Calculated properties

Within DFT-PBEsol, trigonal Cd1 S2 Zn1 in P3m1 is found to have an E_form of -0.69 eV atom⁻¹.
tetragonal Hf1 N3 Nb1 Ta1 in I4mm was studied in DFT-PBEsol, where its E_form equals -1.44 eV atom⁻¹.
TiNb2N3 in P-6m2 was studied in DFT (LDA), where its E_form equals -1.67 eV atom⁻¹.
Within DFT (r2SCAN), trigonal Au1 In1 Pd2 Sn1 in P3m1 is found to have an E_form of -0.41 eV atom⁻¹.
cubic Al4 Ir3 Rh1 in Im3̄m was studied in DFT-PBE, where its E_form equals -0.94 eV atom⁻¹.
Zr2Ir in I4/mcm was studied in DFT (r2SCAN), where its E_form equals -0.74 eV atom⁻¹.
Within PET-OMAD-S (machine-learned potential), WSiN2 in P3m1 is found to have an E_form of -0.70 eV atom⁻¹.
tetragonal C1 Mo1 V1 in I4̄m2 was studied in PET-MAD-S 1.6 (machine-learned potential), where its E_form equals -0.28 eV atom⁻¹.
tetragonal C1 Hf1 N1 Ta1 in P4/mmm was studied in DFT-PBEsol, where its E_form equals -1.23 eV atom⁻¹.
rhombohedral C1 Ti1 W1 in R3m was studied in DFT (r2SCAN), where its E_form equals -0.44 eV atom⁻¹.
AgAlTe2 in I-42d was studied in PBE+D3, where its E_form equals -0.30 eV atom⁻¹.
Within DFT-PBEsol, C15 TaBe₂ is found to have an E_form of -0.19 eV atom⁻¹.
Within DFT-PBEsol, A15 V₃Sn is found to have an E_form of -0.11 eV atom⁻¹. As measured, V3Sn (Pm-3n) has a formation enthalpy of -66.9 kJ/mol (cubic, 298 K).
rhombohedral Pb1 Se2 Sn1 in R3̄m was studied in PET-OMat-S (machine-learned potential), where its E_form equals -0.50 eV atom⁻¹.
Within PET-OMAD-S (machine-learned potential), tetragonal Mo1 Ta1 W2 in P4/mmm is found to have an E_form of -0.06 eV atom⁻¹.
cubic Cs2 Ge1 H6 in Fm3̄m was studied in DFT (r2SCAN), where its E_form equals -0.13 eV atom⁻¹.
ZrSi2N3 in P-3m1 was studied in DFT-PBE (remark: doubtful: it includes the strain energy of another functional's geometry), where its E_form equals -0.56 eV atom⁻¹.
tetragonal K1 Na1 Te1 in P4/nmm was studied in PET-OMat-S (machine-learned potential), where its E_form equals -1.01 eV atom⁻¹.
tetragonal Al1 Cu1 Ru2 in I4̄m2 was studied in AM05, where its E_form equals -0.07 eV atom⁻¹.
Within DFT-PBE, alpha-GeTe is found to have an E_form of -0.12 eV atom⁻¹. Experimentally, it has a formation enthalpy of -32.64 kJ/mol (298 K).
monoclinic Al2 Ga1 P1 Sb2 in Cm was studied in DFT (LDA) (remark: doubtful: it includes the strain energy of another functional's geometry), where its E_form equals -0.24 eV atom⁻¹.
Ti2VCN2 in I4/mmm was studied in optB86b-vdW, where its E_form equals -1.48 eV atom⁻¹.
Within DFT (r2SCAN), trigonal Al1 Ga2 P3 in P3m1 is found to have an E_form of -0.59 eV atom⁻¹.
tetragonal Co2 Rh1 Ta1 in P4/mmm was studied in RPBE, where its E_form equals -0.29 eV atom⁻¹.